Formula & Space group & System & Functional & Remark & Result & expt. \\
\hline
monoclinic Y$_5$HfN$_5$ & No. 12 & - & phonons alone in r2SCAN, at 300 K & - & electron mean free path λ at 300 K (r2SCAN) 6.4 nm & - \\
monoclinic Bi$_3$O$_2$S$_3$ & No. 12 & - & r2SCAN+rVV10 & - & computed E$_g$^dir 0.49 eV & - \\
orthorhombic ErSi & No. 63 & - & optB86b-vdW & 4f moments left out & net magnetization 0.0 μB per atom & - \\
orthorhombic La$_2$Zn$_2$O$_5$ & No. 62 & - & HSE06, of the electrons alone, at long wavelengths & - & linear birefringence 0.016; refractive index (RI) 2.023 & - \\
LaCo5Ge3 & Cmcm & - & r2SCAN & the magnetic order is undecided & maximum local moment m$_{max}$ 1.82 Bohr magnetons; magnetization 0.00 T; abs(P(E$_F$)) 0.00 %; ferromagnetic stabilization energy relative to the lowest competing magnetic order 0.0 meV per magnetic atom & - \\
orthorhombic SrTm$_2$O$_4$ & No. 62 & - & r2SCAN & - & bulk modulus 135 GPa & - \\
tetragonal GdCo$_4$B$_4$ & No. 137 & - & r2SCAN & - & formation energy from the elements -0.4 eV/atom & - \\
MgGeP2 & I-42d & - & HSE06 with spin-orbit coupling, on the junction's k-mesh & - & computed E$_g$ of the junction material (with SOC) 2.10 eV & - \\
rhombohedral Mg$_2$Al$_3$CrS$_8$ & No. 166 & - & r2SCAN & - & net magnetization 0.0 μB per atom & - \\
triclinic RuMo$_2$Se$_4$ & No. 2 & - & r2SCAN+rVV10 & - & r2SCAN-BTE κ$_l$ ∥ a at 300 K 10.73 W/(m·K); κ$_{lat}$,b (300 K, BTE, r2SCAN) 10.59 W/(m·K); lattice thermal conductivity along [001] at 300 K obtained by solving the BTE with r2SCAN force constants 9.19 W/(m·K); r2SCAN BTE mean free path Λ$_{50}$ at 50% thermal conductivity accumulation at 300 K 156.3 nm; isotope-pure κ$_{ph}$ at T = 300 K, averaged over directions (BTE, r2SCAN) 10.38 W/(m·K); four-phonon contribution to the total scattering rate of heat-carrying phonons at 300 K (BTE, r2SCAN) 1.8 % & - \\
tetragonal Rb$_2$HgSnSe$_4$ & No. 121 & - & r2SCAN+rVV10 & - & crystallographic density D$_x$ 5.58 g cm⁻³; signed distance to the hull of all other phases (positive above) -22 meV/atom; atomization energy per atom 2.97 eV/atom & - \\
cubic Sr$_4$MgIn$_3$ & No. 229 & - & r2SCAN & - & crystallographic density D$_x$ 4.40 g cm⁻³; signed distance to the hull of all other phases (positive above) 25 meV/atom; atomization energy per atom 2.45 eV/atom; electronic density of states at the Fermi level N(E$_F$) 0.33 per eV per atom & - \\
monoclinic La$_2$AlTe & No. 12 & - & r2SCAN & - & maximum local moment m$_{max}$ 0.11 Bohr magnetons; magnetization 0.04 T; abs(P(E$_F$)) 19 % & - \\
Cu2CdSiS4 & Pmn21 & - & r2SCAN & - & r2SCAN-BTE phonon thermal conductivity at 300 K, maximised over all directions 4.34 W/(m·K) & - \\
Li4Zn3Ga & P-4m2 & - & r2SCAN & - & cell volume per atom 14 Å³ per atom & - \\
tetragonal Ca$_3$InSbO$_7$ & No. 107 & - & HSE06 & - & cell volume per atom 14 Å³ per atom & - \\
cubic Ti$_8$ON$_7$ & No. 225 & - & r2SCAN & - & cell volume per atom 10 Å³ per atom & - \\
orthorhombic Y$_3$ThP$_4$ & No. 65 & - & r2SCAN & - & bulk modulus 97 GPa & - \\
orthorhombic Li$_2$C$_2$ & No. 71 & - & HSE06, without spin-orbit coupling & - & computed energy gap of the photodiode's absorbing layer 4.68 eV & - \\
rhombohedral Rb$_4$Au$_7$Sn$_2$ & No. 166 & - & r2SCAN & - & net magnetization 0.0 μB per atom & - \\
tetragonal Ta$_2$ZnGa$_2$Al$_3$ & No. 115 & - & r2SCAN & - & bulk modulus 144 GPa & - \\
Al2S3 & R-3c & - & HSE06 & - & computed band gap E$_g$ 3.4 eV & Al2S3 (α, P61): band gap 4.1 eV (300 K) \\
MnNi3Ga & C2/c & - & Meep, on r2SCAN & - & wire-grid PER at 248 nm 24.7 dB; transmission of the wire grid at 248 nm 45 % & - \\
zinc-blende BeSe & F-43m & temperature: 300 & PBEsol & - & phonon contribution to the thermal conductivity along c at 300 K (Peierls–Boltzmann equation, GGA-PBEsol) 110.18 W/(m·K) & - \\